First-principles data

YSnRuO6 (yttrium tin ruthenium oxide) [Pna2_1, No. 33], double counting: following, bands: r2scan, kelvin: 600, wavelength: 633 by r2SCAN+DMFT at 600 K with no U on the anions, paramagnetic, from the conductivity under 0.5 eV (remark: as a metal, which may be false) → plasma energy from the DMFT conductivity integrated up to 0.5 eV 0.86 eV
intermetallic Mg5ZnGa2 [I4/mcm, No. 140], (112) facet by r2SCAN meta-GGA → E_surf 0.7 J m-2
intermetallic PbBi3 [C2/m, No. 12] by r2SCAN+rVV10 → density 10.24 g/cm3, energy relative to competing phases 35 meV/atom, cohesive energy E_c 2.65 eV/atom, DOS(E_F) 0.22 per eV per atom
Ge3As2Te6 [C2/m, No. 12] by HSE06 with spin-orbit coupling → valley splitting at the valence band maximum (HSE06) 0.000 meV, Rashba character of the spin texture around the conduction band minimum in HSE06 0.00 %, HSE06 Rashba fraction of the VBM spin texture 0.00 %
CrV7O12 [R3] by r2SCAN meta-GGA → volume per atom 10 A^3/atom
In6Se3S4 [R3, No. 146] by r2SCAN with the coupling to phonons → linear specific heat coefficient at the r2SCAN level 17.47 mJ/(mol K²)
B1 CaSe by r2SCAN meta-GGA → magnetic moment per atom 0.0 μB/atom
CoRuSi2 [P4/mmm] by r2SCAN meta-GGA → density 7.78 g/cm3, energy relative to competing phases 112 meV/atom, cohesive energy E_c 5.55 eV/atom, DOS(E_F) 0.17 per eV per atom
intermetallic Ni2HgIn [Fm-3m, No. 225] by GGA-PBEsol → formation energy 0.0 eV/atom
Sr15LaBi12Br4 (strontium lanthanum bismuth bromide) [C222_1, No. 20] by r2SCAN+rVV10 → shear elastic modulus 14 GPa, E 36 GPa
Ti2PoO6 [P-1] by r2SCANh → total (electronic + ionic) dielectric constant 48
hexagonal ZnS, temperature: 300 by HSE06 hybrid DFT → BTE-predicted c-direction phonon thermal conductivity κ_ph at room temperature in HSE06 36.64 W/(m·K), HSE06 isotope effect P = κ_pure/κ_nat − 1 on the lattice thermal conductivity at room temperature 9.1 %; vs expt.: ZnS (cubic, F-43m): thermal conductivity 27 W/(m K) (single crystal, undoped)
SnTaTe2 [P-6m2] by r2SCAN+rVV10 → formation energy -0.2 eV/atom
HgAl2Ge2O6 [P-31m] by HSE06, of the electrons alone, at long wavelengths → birefringence δ 0.404, refractive index 1.828
intermetallic La3Lu5Pd4 [Pm, No. 6] by r2SCAN meta-GGA → magnetic moment per atom 0.0 μB/atom
NdWN3 (neodymium tungsten nitride) [Pna2_1, No. 33] by r2SCANh → total (electronic + ionic) dielectric constant 57
FeCoSi2 (iron cobalt silicide) [P2_1, No. 4], (100) facet by r2SCAN meta-GGA → E_surf 2.2 J m-2
Cu3WO6 (copper tungsten oxide) [Ia-3, No. 206] by Meep, on r2SCAN+U with the gap of HSE06 → WGP ER (λ = 193 nm) 18.5 dB, transmittance of the wire-grid polariser at a wavelength of 193 nm 27 %
Ga3Cd7Sb3S7 [Pmm2, No. 25] by r2SCAN meta-GGA → density 4.99 g/cm3, energy relative to competing phases 18 meV/atom, cohesive energy E_c 2.84 eV/atom
AgO2 [P42/mnm] by r2SCAN meta-GGA → formation energy 0.3 eV/atom
NiOsTe4 [P21/c] by GGA-PBEsol → density 9.76 g/cm3, DOS(E_F) 0.63 per eV per atom
GaAlO3 (gallium aluminum oxide) [Pna2_1, No. 33] by r2SCAN meta-GGA → formation energy -2.7 eV/atom
α-AlH3 by Meep, on r2SCAN with the gap of HSE06 → WGP ER (λ = 248 nm) 0.3 dB, transmittance of the wire-grid polariser at a wavelength of 248 nm 99 %
intermetallic Au4Hg3Zn [P4/mmm, No. 123] by r2SCAN meta-GGA → magnetic moment per atom 0.0 μB/atom